Q: What does HSE06+D3(BJ) give for Ta2CrS6 in No. 162?
A: The average DOS within approximately ±0.4 eV of the Fermi level is 0.228 states/eV per atom, the DOS spin polarization near EF is -67.03 % and the largest on-site spin moment is 2.816 μB.